{"compound": "two-atom system of uncharged Zr and In in free space", "system": "lowest state found, a positive value means In is the positive end of the dipole", "method": "scalar-relativistic r2SCAN", "dipole moment (2.2 Å apart) [D]": -1.97, "dipole moment (2.4 Å apart) [D]": -2.32, "dipole moment (2.6 Å apart) [D]": -2.51}
{"compound": "Ir (iridium)", "space_group": "Fm-3m", "system": "substitutional W on the Ir site at the maximum of the generalized stacking fault energy (GSFE) curve for 1/6[11-2] slip on the (111) plane", "method": "PBEsol on r2SCAN geometries", "remark": "not checked against measurements", "segregation energy (on the site nearest the fault plane, negative if bound) [eV]": 0.052, "segregation energy (on the lowest site near the fault, negative if bound) [eV]": -0.166}
{"compound": "hydroxylated monoclinic HfO2(-111), with 2.3 terminal OH and 2.3 bridging OH per nm²", "system": "F atom (bonded to C; one of 2 alike) of intact adsorbed CHF3, coverage 0.76 per nm²", "method": "PBEsol ΔSCF on r2SCAN+rVV10 geometries", "remark": "its lab check passed, but had no case like this", "core-level F 1s binding energy (from the vacuum level of the adsorbate-free surface, calibrated to one measured line) [eV]": 693.65}
{"compound": "TiSi2 (titanium disilicide)", "space_group": "Fddd", "system": "freestanding 1.07 nm thick membrane with (001) surface orientation, made, cell axes a, b, c in order of increasing length, number of atomic layers: 5", "method": "r2SCAN", "remark": "magnetic here, unlike the bulk, perhaps spuriously; functionals differ widely on its moments", "largest atomic magnetic moment [μB]": 0.32, "lowest atomic magnetic moment (negative if opposed to the largest) [μB]": -0.06, "net sum of the atomic magnetic moments (per 15-atom cell) [μB]": 0.56}
{"compound": "elemental silicon-I", "system": "C_{Si}–Co_{i}, charge 0, spin 1/2, about C2v symmetry, nucleus: Si with 4 Si at 2.35 to 2.46 Å and 1 Co at 2.66 Å, 2.66 Å from the atom with the most spin, mean of 4 alike", "method": "HSE06", "remark": "rough, as it's sensitive to the k-mesh; the isotropic part lacks core polarization", "isotropic ²⁹Si hyperfine coupling a [MHz]": -7.08, "axial ²⁹Si hyperfine coupling b (A∥ = a + 2b) [MHz]": 1.91}
{"compound": "amorphous oxide with a metal composition of In:Ga:Zn = 1:3:6", "system": "11 O atoms (those within 4 Å of the defect) at interstitial H (charge -1; as H on metal; nearest metals Ga at 1.6 Å, Zn at 1.9 Å, Zn at 2.6 Å, Ga at 2.7 Å and Ga at 3.1 Å)", "method": "r2SCAN", "remark": "not checked against measurements; a learned potential made the glass; usually not the lowest form at this charge; without the cell's charged background, about 0.2 eV higher per unit of positive charge", "mean initial-state O 1s binding-energy shift (relative to the same atoms without the defect) [eV]": -0.17}
{"compound": "gas-phase dissociative electron attachment e⁻ + Hacac → acac⁻ + H", "system": "parent molecule: acetylacetone (enol), acac: the neutral radical of the acetylacetonato ligand", "method": "r2SCAN-D4//ωB97X-D3(BJ)", "remark": "not checked against measurements", "thermochemical threshold energy at 0 K [eV]": 1.26}
{"compound": "CoH(PF2)(PF3)2 on the Al/Co-terminated (110) surface of CoAl", "method": "rev-vdW-DF2", "remark": "the program warned about an electronic state; some starts fell apart, so it may be short-lived", "longest Co-P bond length within the adsorbate [Å]": 2.20, "longest F-P bond length within the adsorbate [Å]": 1.65, "Co-H bond length within the adsorbate [Å]": 1.69}